First-principles data

| crystal | system | method | remark | lowest principal value of the saddle's elastic dipole less the ground state's orientation average (positive if it expands the crystal) [eV] | middle principal value of the saddle's elastic dipole less the ground state's orientation average (positive if it expands the crystal) [eV] | highest principal value of the saddle's elastic dipole less the ground state's orientation average (positive if it expands the crystal) [eV] |
|---|---|---|---|---|---|---|
| diamond-cubic germanium | F<sub>i</sub> migration, path: the lowest for long-range travel, charge -1 | r2SCAN meta-GGA | this method missed its lab check | -5.2 | 4.4 | 4.4 |